First-principles data

Calculations on Ni_Cu–V_Cu in fcc copper (in the lowest form on its migration path) with DFT (r2SCAN) (remark: a rival form or path lies close; the same calculation in PBEsol missed its lab check) yield an isotropic principal value of the elastic dipole (positive if it expands the crystal) of -5.2 eV.
With ωB97X-D3(BJ), we obtain for gaseous AlFI2⁺ (doublet, cation of: fluorodiiodoaluminium) a harmonic wavenumber (mode 1 of 6 in ascending order) of 98 cm-1, a harmonic wavenumber (mode 2 of 6 in ascending order) of 122 cm-1, a harmonic wavenumber (mode 3 of 6 in ascending order) of 160 cm-1, a harmonic wavenumber (mode 4 of 6 in ascending order) of 315 cm-1, a harmonic wavenumber (mode 5 of 6 in ascending order) of 326 cm-1 and a harmonic wavenumber (mode 6 of 6 in ascending order) of 962 cm-1.
Calculations on an O atom (neighbours Zn at 1.92 Å (which has 4 O), In at 2.00 Å (4 O), In at 2.07 Å (6 O)) in amorphous InGaZnO4 (defect-free, quenched sample 8, 1 eV broadening, energy scale calibrated to ZnO's measured peak) with LAK with a full core hole on r2SCAN geometries (remark: not checked against measurements; a learned potential made the glass) yield a peak cross-section of the O K-edge absorption (1st of 4 peaks) of 0.84 Mb, a peak cross-section of the O K-edge absorption (2nd of 4 peaks) of 0.64 Mb, a peak cross-section of the O K-edge absorption (3rd of 4 peaks) of 0.64 Mb and a peak cross-section of the O K-edge absorption (4th of 4 peaks) of 0.45 Mb.
With LDA on r2SCAN+rVV10 geometries, we obtain for V_O point defect at the 180° DW on (010) in o-HfO2 (Pca2_1) (with the tetragonal pattern reversed and the polar layers in register, which is locally Pbca, charge +1, defect at (0.25, 0.75, 0.25) of the non-polar parent's cell, 3-fold O site, one defect per 53 Å² of wall, wall moving with oxygen crossing the cation plane) (remark: not checked against measurements) a barrier for the same area of wall without the defect of 0.840 eV.
Calculations on gaseous SO2Cl2 (name: sulfuryl chloride) with ωB97M-V without VV10//ωB97X-D3(BJ) yield a dipole moment of 1.98 D.
With ωB97M-V//ωB97X-D3(BJ), we obtain for I loss from AsOI⁺ to give AsO⁺ in the gas phase (remark: not checked against measurements) a dissociation energy at 0 K of 0.95 eV.
Calculations on the Na–As pair (neutral atoms, isolated) (lowest electronic state found) with scalar-relativistic r2SCAN yield an energy of the next electron configuration found above the lowest (0.6 Å apart) of 0.17 eV, an energy of the next electron configuration found above the lowest (1.1 Å apart) of 1 eV, an energy of the next electron configuration found above the lowest (1.2 Å apart) of 0.96 eV, an energy of the next electron configuration found above the lowest (1.3 Å apart) of 0.85 eV, an energy of the next electron configuration found above the lowest (1.4 Å apart) of 0.65 eV and an energy of the next electron configuration found above the lowest (1.5 Å apart) of 0.34 eV.
With optB88-vdW//rev-vdW-DF2, we obtain for CH3C(O)NC adsorbed on Rh(111) (remark: the same calculation in rev-vdW-DF2 missed its lab check) a formation energy (against CH4(g), NH3(g), H2O(g) and H2(g)) of 3.19 eV.
With HSE06 ΔSCF on r2SCAN geometries, we obtain for Cl_O–F_i in baddeleyite (zirconium(IV) oxide) (charge +2, on the O site with 3 Zr at 2.05 to 2.16 Å, atom: F with 3 Zr at 2.21 to 2.38 Å, 5 O at 2.42 to 2.66 Å and 1 Cl at 2.53 Å, part of the defect) (remark: such values missed their lab check, which had only other elements) a core-level F 1s binding-energy shift (relative to F on O's site at charge +1) of -0.71 eV.
Calculations on a shorted capacitor of polar (Pca21) Hf0.5Zr0.5O2 (001) between O-ended RuO2(100) electrodes (8 cation planes thick, ordered alloy, rutile RuO2 strained to fit the film, abrupt single-domain model, polarization counted from cubic fluorite, polarized from bottom to top, with one O moved from the film's outermost layer into the electrode at the bottom interface, one per 79 Å², neutral cell, planes counted from the interface that the polarization points away from) with r2SCAN+rVV10 (remark: not checked against measurements; the film became distorted at an interface) yield a mean cation Bader charge in cation plane 1 of 2.65 e, a mean cation Bader charge in cation plane 2 of 2.67 e, a mean cation Bader charge in cation plane 3 of 2.67 e, a mean cation Bader charge in cation plane 4 of 2.67 e, a mean cation Bader charge in cation plane 5 of 2.67 e and a mean cation Bader charge in cation plane 6 of 2.67 e.
Calculations on a Hf atom (in F4Hf; bonded to 4 F, and to Cl of the surface) of reacted HfF4 (turned into ClF4Hf (with Cl from the slab, on Si)) on Cl–Si(100)(2×1) with one Si–Cl bond per dimer atom (coverage 0.85 per nm²) with r2SCAN ΔSCF on r2SCAN+rVV10 geometries (remark: its lab check passed, but had no case like this; its calibration, in a metal, may not carry over; other products may be lower; less sure, as electrons probably drifted into a level that the hole pulls down; less sure for a transition metal in a compound) yield a core-level Hf 4f7/2 binding energy (from the vacuum level of the adsorbate-free surface, calibrated to one measured line) of 22.95 eV.
With rev-vdW-DF2, we obtain for the fragmentation of adsorbed CHCCHCCH into CHCCH and CHC adspecies on Al-terminated RuAl(100) (remark: not checked against measurements) a reaction energy (each species adsorbed separately) of 1.06 eV.